Task: estimate the optB88-vdW//rev-vdW-DF2 result for the reaction AlH(acac)* → AlH* + acac* on Al/Rh-terminated RhAl(110) (acac: acetylacetonate) (remark: the same calculation in rev-vdW-DF2 missed its lab check; the saddle has no imaginary mode on a rigid slab; DFT didn't follow the whole path).
Answer: energy barrier for the surface reaction from the adsorbed initial state 1.99 eV

Q: What does ωB97M-V//r2SCAN+rVV10 give for the reaction Ca* + WF6(g) → [1 W in Ca's place, with 4 F adsorbed]* + CaF2(g) at a top Ca atom (originally bonded to 5 O) on pristine CaO(100) surface (periodic surface cell, 1.37 nm² in area) (remark: not checked against measurements)?
A: The ΔE of the conversion reaction is -3.64 eV.

Task: estimate the r2SCAN+rVV10 result for the reaction C6H6 → C6H5* + H* (by C-H scission, with the H going to the surface's N) on pristine TiN(100) (1.16 nm² of surface per supercell) (remark: its electronic state is in doubt).
Answer: Bader charge on the reacting Ti atom in the transition state 1.88 e, Bader charge on the reacting N atom in the transition state -1.73 e, Bader charge on the reacting C atom in the transition state -0.37 e and Bader charge on the reacting H atom in the transition state 0.34 e

Task: estimate the r2SCAN+rVV10 result for atomic F adsorbed on amorphous SiO2 with 4.1 F per nm² (0.69/nm² coverage) (remark: one small patch, and a learned potential made the glass; the surface is metastable, as it has a lower form; a bond of the surface opens).
Answer: surface preparation energy (distortion to the adsorption geometry) 5.89 eV, interaction energy of the strained adsorbate and surface in the distortion/interaction analysis -7.60 eV, nonlocal correlation contribution to the adsorption energy (dispersion) 0.00 eV, adsorption-induced change in zero-point energy 0.07 eV and highest harmonic ν̃ of the adsorbate 973 cm^-1